DFT results

GeNi (P63/mmc) / r²SCAN / mean Bader effective charge QB of Ni: -0.21 e / mean Bader effective charge QB of Ge: 0.21 e
AgSn3Te4 (P2/c) / r²SCAN+rVV10 / 4d orbital population per Ag atom (occupied states): 9.9 / centroid of the occupied Ag 4d PDOS (EF = 0): -4.21 eV / 5s orbital population per Sn atom (occupied states): 1.8 / centroid of the occupied Sn 5s PDOS (EF = 0): -6.40 eV / 5p orbital population per Sn atom (occupied states): 2.0 / 5s orbital population per Te atom (occupied states): 1.8
H6IrK4 (Im-3m) / r²SCAN / nearest-neighbour bond length d(Ir–H): 1.69 Å / nearest-neighbour bond length d(K–H): 2.80 Å
NNb6Zn6 (Fd-3m) / r²SCAN / G-modulus: 110 GPa / modulus of elasticity: 272 GPa / Poisson's ratio: 0.24 / crystal density: 8.44 g/cm3 / B: 174 GPa / elastic anisotropy index Aᵁ: 0.00
CeGeZn (P63/mmc) / r²SCAN / ε2^inter(3 eV): 15 / ε2^inter(5 eV): 10
NZnZr3 (Cmcm) / r²SCAN / ρ × λ (worst axis): 51.0 ×10⁻¹⁶ Ω m²
La3Te2S (C2/m) / r²SCAN+rVV10 / 5d orbital population per La atom (occupied states): 2.2 / 4f orbital population per La atom (occupied states): 0.2 / centroid of the occupied La 4f PDOS (EF = 0): -2.21 eV / 5s orbital population per Te atom (occupied states): 1.6 / centroid of the occupied Te 5s PDOS (EF = 0): -12.09 eV / 5p orbital population per Te atom (occupied states): 4.4
NiPdY (Imma) / r²SCAN / 4d orbital population per Y atom (occupied states): 2.1 / centroid of the occupied Y 4d PDOS (EF = 0): -2.66 eV / 3d orbital population per Ni atom (occupied states): 8.9 / centroid of the occupied Ni 3d PDOS (EF = 0): -1.62 eV / 4d orbital population per Pd atom (occupied states): 9.3 / centroid of the occupied Pd 4d PDOS (EF = 0): -3.68 eV
quartz-type BO4P / r²SCAN / bulk/shear modulus ratio: 1.08 / vl: 8.37 km s⁻¹ / transverse sound velocity: 5.39 km s⁻¹ / Debye-averaged speed of sound: 5.92 km s⁻¹ / TD: 829 K / minimum lattice thermal conductivity κ_min: 2.4 W/m-K
Pt2SbSr2 (Immm) / r²SCAN+rVV10 / computed band gap: 0.00 eV
PScSr (P4/nmm) / r²SCAN+rVV10 / N(EF): 0.47 per eV per atom
alpha-PdCl2 (Pnnm) / r²SCAN / r2SCAN-calculated gap in the absence of spin-orbit effects: 0.98 eV